{"formula": "NaGe2VO6(110) surface", "sg": "C2/c", "case": "GeO termination above O", "xc": "r2SCAN+U", "surface energy σ [J/m2]": 0.85}
{"formula": "Sn0.857Cr0.143Se2", "sg": "P-3m1", "case": "random alloy", "xc": "r2SCAN+rVV10", "average Sn–Se nearest-neighbor distance [Å]": 2.71, "average Cr–Se nearest-neighbor distance [Å]": 2.55}
{"formula": "Ge2ON2", "sg": "Cmc21", "case": "Ni on Ge's site", "xc": "r2SCAN with HSE06 band edges", "300 K emission peak width (FWHM) for capture of a CBM electron by the 0 charge state [eV]": 0.50}
{"formula": "CdAg2SiSe2S2", "sg": "C2", "case": "Ni(Cd) center, in the growth that favours it most", "xc": "r2SCAN with HSE06 band edges", "formation energy with the Fermi level at midgap [eV]": 0.57}
{"formula": "Ga4CaBaO8", "sg": "Imm2", "case": "Co(Ga) center", "xc": "r2SCAN with HSE06 band edges", "remark": "further charges may be stable", "number of unpaired spins in charge state +1": 5, "number of unpaired spins in charge state 0": 4, "number of unpaired spins in charge state -1": 3}
{"formula": "Cr5S8(11-1) surface", "sg": "C2/m", "case": "S termination above S and Cr", "xc": "r²SCAN", "surface energy σ [J/m2]": 0.54}
{"formula": "Mg2GeSe4", "sg": "Pnma", "case": "Li on Mg's site, site 4c at 0.23 0.25 0.5", "xc": "r2SCAN with HSE06 band edges", "ZPL energy for electron capture by the 0 charge state [eV]": 2.03, "Franck–Condon relaxation energy on electron trapping by the 0 charge state [eV]": 0.43, "average phonon energy for electron capture in charge state 0 [meV]": 27, "lower limit on the Huang–Rhys factor for electron capture by a center of charge 0": 15.9, "classical activation energy for non-radiative electron capture by a centre of charge 0 [eV]": 1.51, "luminescence peak if a centre of charge 0 captures an electron radiatively [eV]": 1.60}
{"formula": "clathrate-II Na2CsSi17(111) surface", "case": "Na termination above CsSi6", "xc": "r²SCAN", "E_vac − E_F [eV]": 3.43}
{"formula": "FeNF2(40-1) surface", "sg": "C2/m", "case": "F termination above Fe, from the bulk band edges", "xc": "HSE06", "ionisation energy [eV]": 6.22}
{"formula": "ScGeSbO6", "sg": "P42nm", "case": "Ge(Sb) center", "xc": "r2SCAN with HSE06 band edges", "remark": "further charges may be stable", "300 K emission peak width (FWHM) for capture of a CBM electron by the 0 charge state [eV]": 0.70}
{"formula": "Cd3Se2S", "sg": "Cc", "case": "Dy on Cd's site, site 4a at 0 0.08 0, in the growth that favours it most", "xc": "r2SCAN+rVV10 with HSE06 band edges", "formation energy with the Fermi level at midgap [eV]": 0.60}
{"formula": "TiScN2(100) surface", "sg": "P4/mmm", "case": "a half layer of ScN termination above TiN", "xc": "r²SCAN", "E_vac − E_F [eV]": 1.77}
{"formula": "Y5Ir1.5Rh0.5In4", "sg": "Pbam", "case": "statistically disordered mixed crystal", "xc": "r²SCAN", "heat of formation [eV atom⁻¹]": -0.79}
{"formula": "Cu5Ca(10-10) surface", "sg": "P6/mmm", "case": "Cu termination above 2 Cu", "xc": "r²SCAN", "E_vac − E_F [eV]": 4.45}
{"formula": "BaAs2", "sg": "Pc", "case": "Vac(As) center, site 2a at 0.11 0.49 0.24, in the growth that favours it most", "xc": "r2SCAN+rVV10 with HSE06 band edges", "E_form at the VBM (q = +1) [eV]": 0.08, "E_form at the VBM (q = 0) [eV]": 0.73, "E_form at the VBM (q = -1) [eV]": 1.10}
{"formula": "CrYTeO6", "sg": "P-31c", "case": "neutral Vac(Te) center, Te-rich", "xc": "r2SCAN+U", "energy of formation [eV]": 7.12}
{"formula": "Ga2TeS2", "sg": "Cc", "case": "Te(Ga) center, site 4a at 0 0.07 0", "xc": "r2SCAN+rVV10 with HSE06 band edges", "(+1/0) thermodynamic transition level above the valence band edge [eV]": 1.17, "(+1/0) thermodynamic transition level below the conduction band edge [eV]": 1.35, "(0/-1) thermodynamic transition level above the valence band edge [eV]": 1.28, "(0/-1) thermodynamic transition level below the conduction band edge [eV]": 1.25, "(-1/-2) thermodynamic transition level above the valence band edge [eV]": 2.02, "(-1/-2) thermodynamic transition level below the conduction band edge [eV]": 0.51}
{"formula": "C6H7NO2S", "sg": "Pc", "case": "H vacancy, site 2a at 0.93 0.14 0.53", "xc": "DD-RSH-CAM", "(+1/0) thermodynamic transition level above the valence band edge [eV]": 0.57, "(+1/0) thermodynamic transition level below the conduction band edge [eV]": 6.02, "(0/-1) thermodynamic transition level above the valence band edge [eV]": 4.53, "(0/-1) thermodynamic transition level below the conduction band edge [eV]": 2.07}
{"formula": "VNb3Se6(0001) surface", "sg": "P6322", "case": "a half layer of V termination above 3 Se", "xc": "r²SCAN", "change in distance of the outermost V atoms from the slab midplane on relaxation [Å]": -0.20}
{"formula": "Nb2Mg2O7(010) surface", "sg": "C2/m", "case": "MgO2 termination above Nb2O3, from the bulk band edges", "xc": "r²SCAN", "ionisation energy [eV]": 7.41}
{"formula": "VInO4-V", "case": "Va(O) center, site 4g at 0.29 0.4 0.04", "xc": "r2SCAN with HSE06 band edges", "remark": "further charges may be stable", "number of unpaired spins in charge state +2": 0.00, "number of unpaired spins in charge state +1": 1, "number of unpaired spins in charge state 0": 0.00}
{"formula": "RhSn4", "sg": "P3121", "case": "(10-11) surface, ending in Sn over 2 Sn and, on the other side, ending in 4 Sn over Sn", "xc": "r²SCAN", "surface energy averaged over both terminations [J/m2]": 0.66, "azimuthally averaged mean surface stress (tensile > 0) [N/m]": 1.1}
{"formula": "ZnCd5O6(10-1) surface", "sg": "C2/m", "case": "O termination above Cd5ZnO4", "xc": "r²SCAN", "direction-averaged surface stress (tensile positive) [N/m]": 2.6}
{"formula": "Sn2RhNiSr", "sg": "P4/nmm", "case": "neutral Vac(Ni) center, Ni-rich", "xc": "r²SCAN", "unrelaxed defect formation energy [eV]": 0.64, "change in total magnetic moment [Bohr magnetons]": 0.0}
{"formula": "BaLaSi2", "sg": "Cmcm", "case": "(021) surface, ending in La over Si", "xc": "r²SCAN", "change in distance of the outermost La atoms from the slab midplane on relaxation [Å]": -0.07}
{"formula": "rock-salt MgO", "case": "N(O)-N(O)", "xc": "HSE06", "E_b (positive = bound) for N(O)[+1] + N(O)[+2] ⇌ (N(O)-N(O))[+3] [eV]": 4.03, "E_b (positive = bound) for N(O)[+1] + N(O)[+1] ⇌ (N(O)-N(O))[+2] [eV]": 2.80, "E_b (positive = bound) for N(O)[-1] + N(O)[0] ⇌ (N(O)-N(O))[-1] [eV]": 0.46, "E_b (positive = bound) for N(O)[-1] + N(O)[-1] ⇌ (N(O)-N(O))[-2] [eV]": -0.52}
{"formula": "Fe7Sn8", "sg": "P2/m", "case": "(001) surface, ending in half a plane of Fe over Sn", "xc": "r²SCAN", "change in distance of the outermost Fe atoms from the slab midplane on relaxation [Å]": -0.28}
{"formula": "SrAuAl4Ge2", "sg": "R-3m", "case": "(10-14) surface, ending in Al over Al and Ge", "xc": "r²SCAN", "surface energy σ [J/m2]": 0.83}
{"formula": "Sb2S6O21", "sg": "P-1", "case": "self-localized hole", "xc": "r2SCAN+rVV10", "stabilisation energy of the self-trapped state [eV]": 1.20, "E_t − E_v [eV]": 2.86, "distortion energy E_dist [eV]": 1.66}
{"formula": "SnAg2Te2Se", "sg": "Cmc21", "case": "N(Te) center, in the growth that favours it most", "xc": "r2SCAN+rVV10 with HSE06 band edges", "formation energy with the Fermi level at midgap [eV]": 3.63}
{"formula": "Cd2HgS3(010) surface", "sg": "Cc", "case": "HgCdS2 termination above Cd2S2", "xc": "r2SCAN+rVV10", "calculated surface bandgap E_g [eV]": 0.89}
{"formula": "Al12FeMn(010) surface", "sg": "Amm2", "case": "4 Al termination above MnFeAl4", "xc": "r²SCAN", "on-site magnetic moment μ of the outermost Mn atoms [Bohr magnetons]": 2.02, "on-site magnetic moment μ of the outermost Fe atoms [Bohr magnetons]": 0.91}